[MS-PBEl] Ba2CuO3 (space group Immm), (100) surface, 9.4 Å film: work function = 2.7 eV
[DFT-PBEsol] Ir₂Ti₂Mg, slab cut parallel to the (101) plane, roughly 11 angstroms thick, using the ordered phase's crystallographic axes: work function = 3.8 eV
[PET-OMat-S (machine-learned potential)] MoW₃S₆Se₂ (space group P-6m2), neutral vacancy on the W sublattice (next to 6 S), vs. pure elements, 36 atoms/cell (remark: doubtful: it includes the strain energy of another functional's geometry): formation energy = 5.7 eV
[DFT-PBEsol] Bi₄Ba₃O₁₂ (space group Im-3), neutral O self-interstitial, vs. pure elements, 38 atoms/cell: formation energy = 1.0 eV
[BEEF-vdW] ZnPdYGe₂ (space group I-4m2), Li at the Pd position, sublattice concentration 1/5: density of states within about 0.4 eV of the Fermi level = 0.250 states/eV per atom
[WC] (11-20)-oriented ZrScN₂ surface (space group R-3m), film thickness 6.4 Å: density of states within about 0.2 eV of the Fermi level = 0.501 states/eV per atom
[DFT-r2SCAN] AlIn₄P₄Sb (space group Imm2): volume = 26 Å³/atom
[DFT (LDA)] LaYO3 (space group R-3): formation energy = -3.8 eV/atom
[mBEEF] NiCo₂Mo (space group Fmmm): density of states within about 0.4 eV of the Fermi level = 1.031 states/eV per atom
[TPSS] TaNbC2 (space group P-3m1), Cl substituting for C (next to 4 Nb and 1 Ta), 1 in 16: density of states within about 0.4 eV of the Fermi level = 0.385 states/eV per atom
[SG4] TiZrSi (space group P31m): density of states within about 0.4 eV of the Fermi level = 0.774 states/eV per atom
[PET-OMat-S (machine-learned potential)] Rh₈MoTa (space group Cmmm): shear modulus (Hill average) = 121.5 GPa, Young's modulus (Hill average) = 311.0 GPa, highest zone-centre vibration of the computed cell = 220.8 cm⁻¹, energy of mixing from MoRh4 and TaRh4 in the I4/mmm structure = -10.32 meV/atom, Poisson's ratio (Hill average) = 0.280, longitudinal speed of sound in a polycrystal = 5.639 km/s
[DFT-PBEsol] (1 1 0)-oriented PtCoFe₂B₂ surface (space group Fmm2), film thickness 7.4 Å: density of states within about 0.2 eV of the Fermi level = 0.735 states/eV per atom, spin polarisation near the Fermi level = -42.38 %, largest spin moment on one atom = 2.701 μB
[DFT-r2SCAN] ZrCu₃LiSe₄ (space group P-43m) (remark: doubtful): mean electron effective mass = 0.51 m_e
[optB86b-vdW] V₂TaZrGe₂ (space group P4mm), neutral Zr self-interstitial, vs. pure elements, 24 atoms/cell (remark: doubtful: it includes the strain energy of another functional's geometry): formation energy = 7.8 eV
[PBEsol+DMFT] GaVO₂ (space group R-3m): largest lasting moment of a d shell in the paramagnet = 0.978 μB, largest instantaneous moment of a d shell = 1.875 μB, mass enhancement of the quasiparticles = 2.440
[rMS-RPBEl] CdV₂Cl₆ (space group C2/m) (remark: not the ground state): largest spin moment on one atom = 2.664 μB
[r2SCAN+SOC] LaZnAsN (space group P63mc) (remark: doubtful: it includes the strain energy of another functional's geometry): formation energy = -0.9 eV/atom
[DFT-r2SCAN] Ga₂CoBa (space group P2₁/m) (remark: doubtful: the k-mesh, or the interpolation on it, may be too coarse): lattice constant a = 4.094 Å
[r2SCAN+rVV10] Cd₆S₅Se (space group P1), As at the S position (site 2 of 3), sublattice concentration 1/15: net spin moment of the cell = 1 μB, largest spin moment on one atom = 0.362 μB
[DFT-HSE06] AlInSeS (space group Cm) (remark: doubtful: it includes the strain energy of another functional's geometry): energy of mixing from InAlS2 and InAlSe2 in the C2/m structure = 4.046 meV/atom
[DFT-r2SCAN] (10-10)-oriented Al₃RhMg₃Si₂ surface (space group P-62m), film thickness 17.4 Å: density of states within about 0.2 eV of the Fermi level = 0.323 states/eV per atom
[DFT-r2SCAN] BaVAs2O8 (space group C2/m): net magnetic moment = 0.1 μB/atom
[optPBE-vdW] (1 1 0)-oriented Ti₃Pb₂O₈ surface (space group C2/m), film thickness 16.0 Å: theoretical band gap = 2.2 eV
[DFT-HSE06] (1 0 0)-oriented Mg₂SrO₃ surface (space group Immm), film thickness 10.0 Å: mean distance to the nearest neighbour = 2.062 Å, distance between the film's outermost nuclei = 8.591 Å, shortest distance between two atoms = 1.924 Å
[HSE12s] Al₃CoSc₂ (space group P6₃/mmc): density of states within about 0.4 eV of the Fermi level = 0.383 states/eV per atom
[DFT (LDA)] Ga₂SeS (space group P2/m), two-dimensional crystal, N = 2 layers: electron affinity = 4.3 eV
[rev-vdW-DF2] (1 0 0)-oriented PdLaGe₂Si surface (space group I4mm), film thickness 11.1 Å: density of states within about 0.2 eV of the Fermi level = 0.433 states/eV per atom
[HSE06+D3] ScOI (space group C2/m), sheet, 1 layer: theoretical smallest direct gap = 3.328 eV
[DFT (LDA)] rhombohedral Cr₂Se₃ (space group R-3), Co at the Cr position (site 2 of 3), with 25% cobalt: density of states within about 0.4 eV of the Fermi level = 0.666 states/eV per atom, spin polarisation near the Fermi level = 34.83 %, net spin moment of the cell = 9.011 μB, largest spin moment on one atom = 2.660 μB
[DFT-PBEsol] (1 1 0)-oriented CuCo₂Hf₃ surface (space group P4/mmm), film thickness 8.9 Å: surface energy = 1.9 J/m2
[DFT-HSE06] (1 1 0)-oriented AlCuNi₂ surface (space group Pmmm), film thickness 4.1 Å: density of states within about 0.2 eV of the Fermi level = 0.289 states/eV per atom